Calculated properties

bare Ru(0001), surface Ru atom (bonded to 9 Ru, and to F of the adsorbate; level with the adsorbate-free surface's top heavy atom; one of 2 alike) beside intact adsorbed SF4, coverage 0.99 per nm²
functional: r²SCAN ΔSCF on r²SCAN+rVV10 geometries
remark: its lab check passed, but had no case like this; at best metastable, as a reacted form is lower
core-level Ru 3d5/2 binding energy (from the Fermi level, calibrated to one measured line): 279.79 eV
core-level Ru 3d5/2 binding-energy shift (relative to the substrate's own line): -0.20 eV
initial-state part of the Ru 3d5/2 shift (relative to the substrate's own line): -0.14 eV
final-state (screening) part of the Ru 3d5/2 shift (relative to the substrate's own line): -0.06 eV